First-principles data

| Crystal | Case | Functional | Remark | Result |
|---|---|---|---|---|
| amorphous Ga-Zn oxide (Ga:Zn = 1:2) | O atom (bonded to 1 Ga and 2 Zn; 3.08 Å from the defect) at an O vacancy (charge +2; the missing O was bonded to 3 Zn; nearest metals Zn at 1.8 Å, Zn at 1.9 Å, Ga at 3.0 Å, Ga at 3.1 Å and Ga at 3.2 Å) | r2SCAN | not checked against measurements; a learned potential made the glass; includes a lasting rearrangement of the glass; without the cell's charged background, about 0.2 eV higher per unit of positive charge; with the core hole its sign may differ | initial-state O 1s binding energy relative to the average for oxygen in the defect-free film 0.15 eV; O 1s binding energy shift in the initial-state approximation, relative to the same atom without the defect 0.76 eV |
| a-InGaZnO (In:Ga:Zn = 3:1:2) | O atom (bonded to 2 In and 2 Zn; 3.19 Å from the defect) at an O vacancy with one H 3.3 Å away (charge -1; as H on metal; the missing O was bonded to 3 In and 1 Zn; the metals nearest to the vacant site are In at 1.7 Å, In at 2.1 Å, In at 2.5 Å, In at 2.7 Å and Zn at 3.7 Å) | r2SCAN | not checked against measurements; a learned potential made the glass; it may ionize in a larger cell; metals trap two of the electrons, and in HSE06 such forms are almost never as stable as charge +1; without the cell's charged background, about 0.2 eV higher per unit of positive charge; with the core hole its sign may differ | initial-state O 1s binding energy relative to the average for oxygen in the defect-free film -0.06 eV; O 1s binding energy shift in the initial-state approximation, relative to the same atom without the defect 0.12 eV |
| a-InGaZnO (In:Ga:Zn = 1:1:2) | O vacancy (charge +2) | r2SCAN | not checked against measurements; a learned potential made the glass; without the cell's charged background, about 0.2 eV higher per unit of positive charge; with the core hole its sign may differ; some sites aren't minima in HSE06; most sites include a lasting rearrangement of the glass | initial-state O 1s BE shift (avg. over O within 4 Å of the defect vs. same atoms without it, avg. of 35 sites) 0.21 eV; initial-state O 1s ⟨EB(with defect) − EB(without defect)⟩ over the same O atoms within 4 Å of the defect (minimum of 35 sites) -0.36 eV; initial-state O 1s core-level shift (CLS) in binding energy, averaged over O within a 4 Å radius of the defect versus the same atoms in the pristine host, highest among 35 defect sites 0.47 eV |
| amorphous In-Zn mixed oxide with a molar In-to-Zn ratio of 1:2 | O vacancy holding two H (charge 0) | r2SCAN | not checked against measurements; a learned potential made the glass; with the core hole its sign may differ; some sites include a lasting rearrangement of the glass | initial-state O 1s BE shift (avg. over O within 4 Å of the defect vs. same atoms without it, avg. of 8 sites) -0.02 eV; initial-state O 1s ⟨EB(with defect) − EB(without defect)⟩ over the same O atoms within 4 Å of the defect (minimum of 8 sites) -0.13 eV; initial-state O 1s core-level shift (CLS) in binding energy, averaged over O within a 4 Å radius of the defect versus the same atoms in the pristine host, highest among 8 defect sites 0.08 eV; 1σ spread of the initial-state O 1s core-level shift over 8 defect sites, each averaged over all O within 4 Å of the defect, referenced to the same atoms without the defect 0.08 eV |
| a-InGaZnO (In:Ga:Zn = 2:1:1) | O atom (bonded to 2 In and 1 Ga; 3.02 Å from the defect) at interstitial H (charge -1; as a hydroxyl; nearest metals Zn at 2.4 Å, Zn at 2.4 Å, Ga at 2.8 Å, In at 2.9 Å and Ga at 3.0 Å) | r2SCAN | not checked against measurements; a learned potential made the glass; it may ionize in a larger cell; metals trap two of the electrons, and in HSE06 such forms are almost never as stable as charge +1; without the cell's charged background, about 0.2 eV higher per unit of positive charge; with the core hole its sign may differ | initial-state O 1s binding energy relative to the average for oxygen in the defect-free film 0.13 eV; O 1s binding energy shift in the initial-state approximation, relative to the same atom without the defect 0.05 eV |
| Ga₂O₃ in the amorphous phase | O atom (bonded to 3 Ga; 3.20 Å from the defect) at an O vacancy holding one H (charge -1; as H on metal; the missing O was bonded to 3 Ga; nearest metals Ga at 1.7 Å, Ga at 1.9 Å, Ga at 2.1 Å, Ga at 3.1 Å and Ga at 3.3 Å) | r2SCAN | not checked against measurements; a learned potential made the glass; metals trap two of the electrons; includes a lasting rearrangement of the glass; without the cell's charged background, about 0.2 eV higher per unit of positive charge; with the core hole its sign may differ | initial-state O 1s binding energy relative to the average for oxygen in the defect-free film 0.16 eV; O 1s binding energy shift in the initial-state approximation, relative to the same atom without the defect 0.02 eV |
| amorphous In-Zn oxide (In:Zn = 5:1) | O atom (bonded to 4 In; 2.94 Å from the defect) at an O vacancy (charge +2; the missing O was bonded to 4 In; nearest metals In at 2.3 Å, In at 2.7 Å, In at 2.7 Å, In at 2.9 Å and In at 3.5 Å) | r2SCAN | not checked against measurements; a learned potential made the glass; includes a lasting rearrangement of the glass; without the cell's charged background, about 0.2 eV higher per unit of positive charge; with the core hole its sign may differ | initial-state O 1s binding energy relative to the average for oxygen in the defect-free film 0.37 eV; O 1s binding energy shift in the initial-state approximation, relative to the same atom without the defect 0.16 eV |
| amorphous In-Zn mixed oxide with a molar In-to-Zn ratio of 1:1 | O atom (bonded to 3 In and 1 Zn; 2.76 Å from the defect) at an O vacancy (charge +2; the missing O was bonded to 2 In and 2 Zn; nearest metals In at 2.4 Å, In at 2.7 Å, Zn at 2.7 Å, Zn at 2.7 Å and Zn at 2.7 Å) | r2SCAN | not checked against measurements; a learned potential made the glass; without the cell's charged background, about 0.2 eV higher per unit of positive charge; with the core hole its sign may differ | initial-state O 1s binding energy relative to the average for oxygen in the defect-free film 0.48 eV; O 1s binding energy shift in the initial-state approximation, relative to the same atom without the defect 0.36 eV |
| a-InGaZnO (In:Ga:Zn = 3:2:1) | O atom (bonded to 2 In and 1 Ga; 1.96 Å from the defect) at an O vacancy (charge +2; the missing O was bonded to 1 In and 2 Ga; nearest metals In at 2.3 Å, Ga at 2.3 Å, Ga at 2.4 Å, In at 2.9 Å and In at 3.4 Å) | r2SCAN | not checked against measurements; a learned potential made the glass; includes a lasting rearrangement of the glass; without the cell's charged background, about 0.2 eV higher per unit of positive charge; with the core hole its sign may differ | initial-state O 1s binding energy relative to the average for oxygen in the defect-free film 0.07 eV; O 1s binding energy shift in the initial-state approximation, relative to the same atom without the defect 0.54 eV |
| amorphous Ga-Zn mixed oxide with a molar Ga-to-Zn ratio of 1:1 | O atom (bonded to 2 Ga and 2 Zn; to 2 Ga and 1 Zn without the defect; 2.90 Å from the defect) at interstitial H (charge +1; as a hydroxyl; nearest metals Zn at 2.5 Å, Ga at 2.5 Å, Zn at 2.5 Å, Zn at 2.6 Å and Ga at 2.8 Å) | r2SCAN | not checked against measurements; a learned potential made the glass; includes a lasting rearrangement of the glass; without the cell's charged background, about 0.2 eV higher per unit of positive charge; with the core hole its sign may differ | initial-state O 1s binding energy relative to the average for oxygen in the defect-free film 0.84 eV; O 1s binding energy shift in the initial-state approximation, relative to the same atom without the defect 0.41 eV |
| a-InGaZnO (In:Ga:Zn = 1:1:4) | O atom (bonded to 1 In, 1 Ga and 1 Zn; 2.96 Å from the defect) at interstitial H (charge +1; as a hydroxyl; nearest metals Zn at 2.4 Å, Ga at 2.4 Å, Zn at 2.6 Å, In at 2.7 Å and Ga at 3.3 Å) | r2SCAN | not checked against measurements; a learned potential made the glass; includes a lasting rearrangement of the glass; without the cell's charged background, about 0.2 eV higher per unit of positive charge; with the core hole its sign may differ | initial-state O 1s binding energy relative to the average for oxygen in the defect-free film -0.04 eV; O 1s binding energy shift in the initial-state approximation, relative to the same atom without the defect 0.17 eV |
| a-InGaZnO (In:Ga:Zn = 3:1:1) | O atom (bonded to 3 In and 1 Zn; 3.37 Å from the defect) at an O vacancy (charge +2; the missing O was bonded to 3 In and 1 Zn; nearest metals Zn at 2.1 Å, In at 2.3 Å, In at 2.4 Å, In at 2.6 Å and Ga at 3.8 Å) | r2SCAN | not checked against measurements; a learned potential made the glass; without the cell's charged background, about 0.2 eV higher per unit of positive charge; with the core hole its sign may differ | initial-state O 1s binding energy relative to the average for oxygen in the defect-free film 0.31 eV; O 1s binding energy shift in the initial-state approximation, relative to the same atom without the defect -0.07 eV |
| a-InGaZnO (In:Ga:Zn = 2:1:3) | O atom (bonded to 1 In and 3 Zn; 3.32 Å from the defect) at an O vacancy (charge 0; the missing O was bonded to 1 In, 1 Ga and 2 Zn; nearest metals Zn at 1.6 Å, Zn at 1.6 Å, In at 2.0 Å, Ga at 2.3 Å and Zn at 3.3 Å) | r2SCAN | not checked against measurements; a learned potential made the glass; with the core hole its sign may differ | initial-state O 1s binding energy relative to the average for oxygen in the defect-free film -0.48 eV; O 1s binding energy shift in the initial-state approximation, relative to the same atom without the defect 0.12 eV |
| amorphous In-Ga mixed oxide with a molar In-to-Ga ratio of 1:5 | O atom (neighbours Ga at 1.88 Å (which has 4 O), Ga at 2.04 Å (4 O), Ga at 2.04 Å (4 O), In at 2.19 Å (6 O); 2.34 Å from the defect) at interstitial H (charge -1; as H on metal; nearest metals Ga at 1.6 Å, Ga at 1.9 Å, Ga at 2.6 Å, Ga at 2.9 Å and Ga at 3.0 Å) | r2SCAN | not checked against measurements; a learned potential made the glass; usually not the lowest form at this charge; without the cell's charged background, about 0.2 eV higher per unit of positive charge; with the core hole its sign may differ | initial-state O 1s binding energy relative to the average for oxygen in the defect-free film 0.38 eV; O 1s binding energy shift in the initial-state approximation, relative to the same atom without the defect -0.72 eV |
| a-InGaZnO (In:Ga:Zn = 1:2:1) | O atom (bonded to 2 Ga and 2 Zn; 2.74 Å from the defect) at an O vacancy holding one H (charge +1; as H on metal; the missing O was bonded to 2 Ga and 1 Zn; nearest metals Ga at 1.6 Å, Zn at 2.6 Å, Ga at 2.7 Å, Ga at 2.9 Å and Ga at 3.1 Å) | r2SCAN | not checked against measurements; a learned potential made the glass; without the cell's charged background, about 0.2 eV higher per unit of positive charge; with the core hole its sign may differ | initial-state O 1s binding energy relative to the average for oxygen in the defect-free film 0.42 eV; O 1s binding energy shift in the initial-state approximation, relative to the same atom without the defect 0.09 eV |
| amorphous In-Zn mixed oxide with a molar In-to-Zn ratio of 2:1 | O atom (bonded to 3 In and 1 Zn; 2.81 Å from the defect) at interstitial H (charge -1; as H on metal; nearest metals In at 1.9 Å, In at 2.0 Å, Zn at 2.9 Å, In at 3.1 Å and In at 3.1 Å) | r2SCAN | not checked against measurements; a learned potential made the glass; usually not the lowest form at this charge; without the cell's charged background, about 0.2 eV higher per unit of positive charge; with the core hole its sign may differ | initial-state O 1s binding energy relative to the average for oxygen in the defect-free film -0.10 eV; O 1s binding energy shift in the initial-state approximation, relative to the same atom without the defect 0.00 eV |